According to DFT-r2SCAN, an Ag7Cu2(100) slab in P-1 (d_slab = 14.4 Å) (remark: doubtful: a label or description may not fit the structure that was computed) has a γ_surf of 1.17 J/m². At the DFT-HSE06 level, BaSrCu2O8 in P1 shows a Sr–neighbour distance averaged over the 6 closest atoms of 2.592 angstrom. At the DFT-r2SCAN level, a CoPTe(010) slab in Pca21 (d_slab = 11.6 Å) shows a mean nearest-neighbour distance of 2.327 angstrom, a film thickness (nucleus to nucleus) of 10.30 angstrom and a shortest nearest-neighbor distance of 2.197 angstrom. At the DFT-PBEsol level, a CaCo2As2(100) slab in P4/nmm (d_slab = 8.1 Å) shows a γ_surf of 1.10 J/m². According to HSE12, ZrNi4Ag in F-43m has a DOS near E_F (about ±0.4 eV) of 0.369 states/eV per atom. According to revTPSS, TiAl3Ir4Co16 in P-43m (remark: doubtful) has a net spin moment of 1.12 μB/atom. At the DFT-PBEsol level, Cl_S (site 2 of 6) in Mg3Cd4S6Se in Cm (1 in every 12 substituted) (remark: doubtful: it relaxed to a cell whose proportions differ from the given one's by over 8%) shows a ΔE_sub of 0.87 eV. At the MACE-MPA-0 (machine-learned potential) level, Mn_Rh in Ru2RhAl3 in P4/mmm (1 in every 4 substituted) shows a ΔE_sub of 1.68 eV. At the DFT-PBEsol level, a (111) film of CeO2 (ceria) (approximately 9 Å thick) shows a unit cell dimension a of 3.817 angstrom, a mean nearest-neighbour distance of 2.312 angstrom and a vertical height h between the lowest and highest atoms of 7.701 angstrom. At the DFT-PBEsol level, As_Se (3-fold site) in GaSeS in P1 (dopant: As, 8.33%) shows a unit cell dimension a of 3.717 angstrom, a b-axis lattice constant of 5.770 angstrom, a unit-cell parameter c of 6.936 angstrom, an average of the 3 shortest interatomic distances from the doping site of 2.419 angstrom and an atomic volume change ΔΩ/Ω_0 of 1.573 %. According to SG4, Sr2Al3 in Cmcm has a formation energy from the elements of -0.15 eV atom⁻¹. According to r2SCAN+rVV10, a ZrNi4P2(001) slab in P42/mnm (d_slab = 3.5 Å) (remark: doubtful: it includes the strain energy of another functional's geometry) has a γ_surf of 2.32 J/m².